| Compound | Space group | Case | Method | Remark | Result |
|---|---|---|---|---|---|
| amorphous Si3N4 with 4.3 F and 4.3 NH per nm² | - | O atom (in O2; bonded to O, and to N of the surface) of reacted O2 (split into O (on N) and O (on Si)), coverage 0.86 per nm² | r2SCAN on r2SCAN+rVV10 geometries | one small patch, and a learned potential made the glass; the surface is metastable, as it has a lower form; other products may be lower; less sure, as electrons probably drifted into a level that the hole pulls down | Bader charge on O in the core-hole state, including the charge of the hole -0.17 e; change in adsorbate Bader electron population from the ground state to the core-hole state (overestimates electron transfer) 0.75 |
| IrAl | Pm-3m | Ti migration by the vacancy mechanism, on Ir's site, paired with a vacancy of Ir | RPBE on r2SCAN geometries | the same calculation in r2SCAN missed its lab check; an upper bound | Ea for diffusion at constant cv 4.36 eV |
| initially bare Au(111), after adsorbing 4.6 Cl per nm² | - | removal of one surface atom as Au(g), 0.87 nm² cell | r2SCAN+rVV10 | not checked against measurements; an upper bound | minimum removal energy over the sites sampled, any ligands coming from the surface 3.96 eV |
| c-BN | - | H–H defect pair (Hᵢ–Hᵢ), charge +1, spin 1/2, about C3v symmetry, nucleus: N with 4 B at 1.51 to 1.57 Å, 3.07 Å from the atom with the most spin, mean of 3 alike | r2SCAN on HSE06 geometries | this charge is never the stable one; in a test radical the isotropic part was over 25% off the all-electron value | ¹⁴N Fermi contact hyperfine constant 7.22 MHz; dipolar hyperfine coupling T of ¹⁴N (A∥ = A_iso + 2T) 0.88 MHz |
| corundum (Al₂O₃) | - | Ca–La defect pair (Ca_Al–La_Al), charge 0, spin 1/2, about C1 symmetry, nucleus: Ca with 6 O at 2.03 to 2.47 Å, part of the defect, 2.47 Å from the atom with the most spin | HSE06 hybrid DFT | - | ⁴³Ca quadrupolar coupling constant CQ -6.10 MHz; EFG asymmetry (Vxx − Vyy)/Vzz 0.46; atomic spin population (Voronoi partitioning) -0.004 electrons; local s-channel spin population (PAW-sphere projection) -0.002 electrons; d-orbital spin population in the atom's PAW sphere -0.004 electrons |
| bixbyite In₂O₃ | No. 206 | substitutional Zn impurity at the In site, C2-symmetric In site, charge +3, 2 unpaired electrons, free-carrier scattering excluded, 1×10²⁰ defects cm⁻³ | r2SCAN + T-matrix and Boltzmann transport | this method missed its lab check on dopants that give free carriers; leaves out scattering by the defect's spin or reorientation; rough, as an atom is too loosely held to be harmonic; sensitive to a small gap between the defect's levels | average inverse relaxation time for phonon-defect scattering at 0.5 THz (mass term only) 0.0029 ns⁻¹; average inverse relaxation time for phonon-defect scattering at 1 THz (mass term only) 0.044 ns⁻¹; average inverse relaxation time for phonon-defect scattering at 1.5 THz (mass term only) 0.22 ns⁻¹; average inverse relaxation time for phonon-defect scattering at 2 THz (mass term only) 0.72 ns⁻¹; average inverse relaxation time for phonon-defect scattering at 3 THz (mass term only) 4.2 ns⁻¹; average inverse relaxation time for phonon-defect scattering at 4 THz (mass term only) 17 ns⁻¹ |
| amorphous Al₂O₃ on an amorphous In₃GaZn₂O₈ substrate | - | O atom (bonded to 1 N at 1.42 Å and 2 In at 2.17 to 2.23 Å; bonded to the added N; 6.9 Å into the amorphous In3GaZn2O8 from the other interface) at an O vacancy with added N (charge +4; spin moment 1 μB; 6.9 Å into the amorphous In3GaZn2O8 from the interface) in a stack | HSE06 ΔSCF | atoms' shifts narrowly missed their lab check; one small model of the interface; the mean of any spin-split line; includes a wider rearrangement of the stack; an unsure alignment; atoms move off their sites | O 1s core-level shift relative to the same atom in the defect-free structure 3.57 eV |
| AlCTa₂ | No. 194 | substitutional Mn impurity at the C site | PBEsol on r2SCAN geometries | not checked against measurements | dissolution energy of Mn with bulk Mn and diamond as reference states 5.75 eV |
| reaction ScCl3* + Si* → ScCl2* + SiCl* on Sc/Si-terminated ScSi(010) (axes c < a < b) | - | - | r2SCAN+rVV10//rev-vdW-DF2 | this method puts whole depositions too far uphill; a bond is so stretched that an adsorbate may be little more than its pieces | ΔE_rxn (species adsorbed separately) 1.94 eV |
| 2H-MoTe₂ (P63/mmc) with a substitutional Br_Te density of 4.1×10²⁰ cm⁻³ (1.56% of the Te sublattice) | - | bulk layered crystal, periodic array of neutral dopants, at the undoped r2SCAN+rVV10 lattice, a competing form, site symmetry m | r2SCAN+rVV10 | not checked against measurements | excess energy over the preferred structure with the dopant on a site of 3m symmetry -0.03 eV; interatomic distance from Br averaged over its first nearest neighbors (1NN) 2.657 Å; shortest distance from Br to an atom in its first coordination shell 2.627 Å; maximum nearest-neighbor (NN) distance d_max of Br 2.672 Å; displacement of the Br atom from its ideal lattice site 0.16 Å; supercell magnetic moment per dopant atom 0.99 μ_B |
| decomposition of SiHCl₃* to SiCl₃* + H* over silicon-terminated Mo₃Si(110) with preadsorbed oxygen (16.3 atoms/nm²) | - | in-plane cell area 1.35 nm² | RPBE//rev-vdW-DF2 | the surface itself rearranges; counts from the reactant's rearranged layer; the top may be too high, as its layer is in a higher form than the reactant's; the search may have missed a lower arrangement of the layer; may include a further rebuilding of the surface; only an estimate, as no saddle converged | transition-state level on the energy profile, with the gas-phase reactant as zero 1.69 eV |
| O₂Si | No. 92 | α-cristobalite, shear on (010) along [100], other stresses relaxed | r2SCAN meta-GGA | - | relative volume change at 1.4% shear strain 0.0 %; relative volume change at 3.5% shear strain 0.0 %; relative volume change at 7% shear strain -0.8 %; relative volume change at 10.5% shear strain -1.7 %; relative volume change at 14% shear strain -2.8 %; relative volume change at 17.5% shear strain -4.1 % |
| bare Ru(0001) surface | - | C atom (bonded to N and 3 C; one of 2 alike) of intact adsorbed W(NtBu)2(NMe2)2, surface concentration Γ = 0.63 nm⁻² | r2SCAN ΔSCF on r2SCAN+rVV10 geometries | its lab check passed, but had no case like this; partly dissociated, with a bond stretched by over 18%; at best metastable, as a reacted form is lower | C 1s core-level binding energy (CLBE, Fermi-level reference, aligned to one measured peak) 285.67 eV |
| Cu₂O | No. 224 | Cl–Cl defect pair (Cl_O–Cl_O), lowest-energy configuration for each charge state | r2SCAN meta-GGA | not checked against measurements | acceptor level (0/1−) above Ev 0.58 eV; pressure coefficient of ε(0/-1) − EV -2 meV/GPa; d[EC − ε(0/-1)]/dP 20 meV/GPa |
| NH₃-mediated Zr–O bond hydrolysis in Zr(OH)₃–OZr(OH)₃ (ZrO₂ cluster model) in water | - | with 3 extra water molecules treated explicitly, 1 mol L⁻¹ etchant, via hydrolysis | ωB97M-V/C-PCM//B3LYP-D4 | this method missed its lab check; in ωB97M-V/SMD it lies below a neighboring minimum, so is no barrier from that side; includes the metal's uptake of water; the metal may hold too few waters; forms with a further bridge, which can be much lower, were left out | free energy change from the separate reactants to the Zr-O bond-breaking transition state at 25 °C -90.8 kJ mol⁻¹ |
| HfSiO4 | I41/amd | Y on Hf's site next to Y on Hf's site, in its lowest form at each charge | DD-r2SCAN | the supercell may bias an open shell's anisotropy; not checked against measurements | algebraically smallest eigenvalue of Pij, the elastic dipole tensor, in the -1 charge state with EF at the valence-band edge (positive if the crystal expands) 26.5 eV; P2 (principal elastic dipole components ordered P1 ≤ P2 ≤ P3, positive = expansive), q = -1, EF = E_VBM 28.4 eV; elastic dipole tensor, max. principal value (q = -1, EF at VBM, > 0 for expansion) 30.9 eV |
| antipolar orthorhombic (Pbca) ZrO2 with Mg on 3.12% of the cation sites and Ta on 6.25% of the cation sites | - | stress-free, one quasi-random Zr29Ta2MgO64 cell | DFT (PBEsol) | not checked against measurements | minimum pseudocubic lattice parameter 5.008 Å; intermediate pseudo-cubic cell parameter 5.061 Å; maximum pseudocubic lattice parameter 5.235 Å |
| 4H-CSi | No. 186 | Be–Cl defect pair (Be_Si–Cl_C), 4H polytype, charge 0, spin 1/2, on the hexagonal site of C and the quasi-cubic site of Si, about C1 symmetry, nucleus: Cl with 3 Si at 2.21 to 2.50 Å and 1 Be at 2.23 Å, part of the defect, 2.5 Å from the atom with the most spin | DD-PBE0 on HSE06 geometries | the isotropic part lacks core polarization | ³⁵Cl isotropic HFCC 52.1 MHz; ³⁵Cl dipolar hyperfine constant T (A∥ = a_iso + 2T) 2.12 MHz |
| a-Ga-Zn-O (cation ratio Ga:Zn = 1:5) | - | Zn atom (bonded to 3 O; 3.52 Å from the defect) at an O vacancy holding two H (charge +2; as one H on metal and a hydroxyl; the missing O was bonded to 4 Zn; nearest metals Zn at 1.9 Å, Zn at 1.9 Å, Zn at 2.3 Å, Zn at 2.9 Å and Zn at 3.1 Å) | LAK on r2SCAN geometries | such values missed their lab check; a learned potential made the glass | ⁶⁷Zn quadrupolar coupling constant C_Q 53.1 MHz |
| aqueous [TeO2(C6H4O2)(OH)2]²⁻ | - | octahedral, singlet, ligand bound by 2 phenolic O; ligand, in any protonation state: catecholate | ωB97M-V/SMD//B3LYP-D4 with no outer waters | - | IAO charge on Te 2.71 e; intrinsic atomic orbital (IAO) charge of the catecholato ligand -1.21 e; average OH ligand charge (IAO) -0.55 e; average oxo ligand charge (IAO) -1.2 e; intrinsic atomic orbital (IAO) charge of the most positive hydrogen 0.394 e |
| diamond cubic Si | - | Ge–N defect pair (Ge_Si–Nᵢ), spin state with total moment 0 μB for defect charge +1 and 1 μB for defect charge 0 | HISS | such values missed their lab check | full width at half maximum of the emission band at 0 K for hole capture at charge 0 0.15 eV |
| bare, unpassivated (-111) surface of the monoclinic polymorph of ZrO₂ | - | F atom (bonded to S, and to Zr of the surface) of intact adsorbed SF6, surface concentration Γ = 0.75 nm⁻² | r2SCAN+rVV10 | - | internuclear distance of the fluorine-sulfur bond 1.60 Å; F–Zr(surf) bond length 2.68 Å; vertical offset Δz from the highest non-H atom of the pre-adsorption surface 1.4 Å |
| decomposition of surface-bound CCHC(O)O to surface-bound CCHCO and oxygen adatom on Pt(111) | - | - | optB88-vdW//rev-vdW-DF2 | the same calculation in rev-vdW-DF2 missed its lab check | intrinsic activation energy of the surface step, from the adsorbed reactant 1.34 eV |
| IrSi | No. 62 | Ruᵢ diffusion, b is the shortest and c the longest lattice vector | r2SCAN meta-GGA | - | QTAIM charge of Ru in the ground-state configuration -1.15 e; μ(Ru) in the lowest-energy state 0 μ_B; defect relaxation volume in the ground state 18.4 Å3; shortest Ru-Si distance in the lowest-energy state 2.25 Å; shortest Ru-Ir distance in the lowest-energy state 2.60 Å |
| cubic Y2O3 | Ia-3 | interstitial H next to interstitial O, charge 0, spin 1/2, about C1 symmetry, nucleus: O with 1 O at 2.23 Å and 4 Y at 2.25 to 2.47 Å, part of the defect and with the most spin | PBEsol on HSE06 geometries | this charge is never the stable one | ¹⁷O hyperfine coupling (Axx + Ayy + Azz)/3 -33.3 MHz; ¹⁷O dipolar hyperfine coupling T (A∥ = a_iso + 2T) -77.7 MHz; nuclear quadrupole coupling constant of ¹⁷O -9.06 MHz; atomic spin population (Voronoi partitioning) 0.508 electrons |
| atomic H adsorbed on Al-terminated θ-CuAl2(001) precovered with 10.9 H per nm² | - | in-plane cell area 1.83 nm² | optB88-vdW//rev-vdW-DF2 | the same calculation in rev-vdW-DF2 missed its lab check on clean surfaces | energy of formation from H₂(g) 0.04 eV |
| gaseous ScCl3(NHMe2) | - | name: trichloro(dimethylamine)scandium | G0W0@ωB97X-D3(BJ)//ωB97X-D3(BJ) | not checked against measurements | binding energy of occupied level 13, counted from the highest, with levels of like energy grouped 23.7 eV; binding energy of occupied level 14, counted from the highest, with levels of like energy grouped 24.4 eV; binding energy of occupied level 15, counted from the highest, with levels of like energy grouped 30.2 eV; binding energy of occupied level 16, counted from the highest, with levels of like energy grouped 39.6 eV |
| Al₇GaN₈ | No. 8 | substitutional Au impurity at the Al site, chemically ordered alloy, 2a site, 4 N neighbors, mean bond length 1.90 Å | HSE06 hybrid DFT | - | Au–N nearest-neighbour bond length for charge +1 2.11 Å; off-centre displacement of the Au atom at charge +1 0.02 Å; Au–N nearest-neighbour bond length for charge 0 2.12 Å; off-centre displacement of the Au atom at charge 0 0.08 Å; Au–N nearest-neighbour bond length for charge -1 2.15 Å; off-centre displacement of the Au atom at charge -1 0.03 Å |
| Ge(100)(2×1) with two H atoms per dimer (one on each Ge) | - | etch step (*Ge)2(*GeH)Ge• + CHF3(g) → (*Ge)2(*GeH)GeF + CHF2(g) (the dangling bond taking F from CHF3), simulation cell of 1.28 nm² | r2SCAN+rVV10 | - | interatomic distance between the newly bonded Ge and F atoms in the product 1.77 Å |
| monoclinic HfO₂ | - | Ca–Zr defect pair (Ca_Hf–Zr_Hf), charge -1, spin 1/2, about C1 symmetry, nucleus: Ca with 7 O at 2.20 to 2.39 Å, part of the defect, 2.36 Å from the atom with the most spin | HSE06 hybrid DFT | this charge is never the stable one; the isotropic part lacks core polarization | isotropic hyperfine coupling constant a_iso of ⁴³Ca -9.33 MHz; anisotropic ⁴³Ca hyperfine constant b (A∥ = a + 2b) -2.45 MHz |
| NTa | No. 187 | (10-10) cleavage through a layer of substitutional Mn on Ta sites, WC-type, Mn at 2.95 atoms/nm² (1 per 4 primitive cells of the plane), neutral cell, cleavage between planes 1.70 Å apart, N outermost on one fracture face and Ta on the other | RPBE on rescaled r2SCAN geometries | not checked against measurements; may be of another magnetic state | change in rigid work of separation per Mn atom relative to the pure crystal -2.09 eV; maximum traction under rigid separation (estimated at the r2SCAN peak-traction opening) 44.2 GPa; peak traction change Δσ_max/σ_max,0 relative to the pure crystal (estimated at the r²SCAN peak opening) -20.1 % |
| hexagonal La2O3 | P-3m1 | C on O's site, net spin 0 μB at charge +4 and 1 μB at charge +3, in a metastable form at charge +3 | r2SCAN meta-GGA | it has rearranged away from the named sites; one charge is never the lowest (negative U); the host also self-traps holes; such energies were too low in their lab check | vertical transition energy for radiative hole capture, initial charge state +3 1.28 eV; vertical hole photoionization energy of the defect in charge state +4 3.79 eV |